Computed values

Ir3RhAl4 (Im-3m); DFT-PBE; IrAl–RhAl mixing energy (Pm-3m endmembers as reference): -1.218 meV/atom